{"formula": "α-Na2PtO3", "sg": "C2/c, no. 15", "xc": "DFT (r2SCAN)", "K0 [GPa]": 110}